First-principles data

LiO4I [I4_1/a], 2D slab, 5 layers by PBE+D3(BJ) → electron affinity χ 6.85 eV
Zn2PbGeO4, sheet by AM05 (remark: doubtful) → electron affinity χ 1.90 eV
MnC2O6 [P2_1/c], 2D slab, 2 layers by LDA+U → electron affinity χ 7.15 eV
HfSnO4 (100) surface [Cmmm], 6.7 Å film by HSE06@PBE → electron affinity χ 5.48 eV
MgZnTe2 [Pmn21], (100) surface, 8.9 Å film by DFT-HSE06 → electron affinity χ 3.05 eV
magnesium monoxide (100) surface [P4_2/mnm], 5.6 Å film by AM05 → electron affinity χ 1.42 eV [measured: MgO (Fm-3m): electron affinity 1 eV]
zinc telluride (110) surface [F-43m], 19.7 Å film by HSE06@PBE → electron affinity χ 3.46 eV [measured: ZnTe (zincblende, F-43m): electron affinity 3.53 eV (300 K)]
NbVO5 (100) surface [Pmn2_1], 9.3 Å film by LAK → electron affinity χ 4.99 eV